Task: estimate the HSE03 result for a two-dimensional (2D) nanosheet of InGaSe₂ (remark: doubtful).
Answer: conduction band minimum below the vacuum level 3.88 eV